DFT-PBEsol predicts that tetragonal Al10 Ga2 Mg1 Ni1 Sc1 [P4mm] has a heat of formation of -0.23 eV/atom.

DFT-HSE06 predicts that monoclinic Cd2 Hg1 Sb4 Zn1 [P2_1] has a heat of formation of -0.07 eV/atom.

r²SCANh gives double perovskite Ca3WO6 a heat of formation of -3.05 eV/atom. In the lab, Ca3WO6 (P21/c) shows a formation enthalpy of -2933 kJ/mol (298 K).

r²SCAN+rVV10 gives rhombohedral Lu2 Pt1 Te2 [R-3m] a heat of formation of -1.11 eV/atom.

DFT-HSE06 gives monoclinic Cu2 Nb2 O12 Ti3 [P2_1/c] a heat of formation of -2.58 eV/atom.

DFT-r2SCAN predicts that monoclinic Gd2 O3 [C2/m] has a heat of formation of -3.69 eV/atom. Experiment gives Gd2 O3 (phase not stated) a formation enthalpy of -1816 kJ/mol (from heat of combustion of Gd metal, per Gd atom).

DFT-r2SCAN gives Ag2MgSiO4 [I-4] a heat of formation of -1.94 eV/atom.

DFT-r2SCAN predicts that hexagonal B1 Si3 Ti5 [P6_3/mcm] has a heat of formation of -0.83 eV/atom.

DFT-r2SCAN gives orthorhombic In3 K1 Mg3 Na2 Pb3 Se12 [Imma] (spin-unpolarized) a heat of formation of -0.99 eV/atom.

DFT-HSE06 gives Te3O8 [C2] a heat of formation of -0.83 eV/atom.

r²SCANh gives monoclinic Ga4 Ge1 Se2 Te2 [C2] a heat of formation of -0.50 eV/atom.

DFT-r2SCAN gives triclinic Ga1 N6 P3 [P1] a heat of formation of -0.44 eV/atom.

r²SCAN+rVV10 gives tetragonal Ag1 In1 Mg2 Te4 [I-42m] a heat of formation of -0.67 eV/atom.

r²SCAN+rVV10 predicts that monoclinic Be2 Mg1 S3 [Cc] has a heat of formation of -1.32 eV/atom.

r²SCAN+rVV10 gives Mg3BiN [P63/mmc] a heat of formation of -0.54 eV/atom.

DFT-r2SCAN predicts that orthorhombic Al1 Li3 P2 [Cmce] has a heat of formation of -0.86 eV/atom.